First-principles data

compound, space group, case, functional, remark, result
MgZnSi, P4_2/mmc, 1 + 1 superlattice, HSE06, -, computed electronic band gap 0.00 eV
Al2PSb, R-3m, -, rMS-RPBEl, doubtful: it includes the strain energy of another functional's geometry, formation enthalpy -0.14 eV per atom
TiIr5, Cmmm, -, SevenNet-0 (machine-learned potential), -, formation enthalpy -0.48 eV per atom
CdHgTe2, P4/mmm, 1 + 1 superlattice, PBEsol, -, average volume per atom 27.1 A^3/atom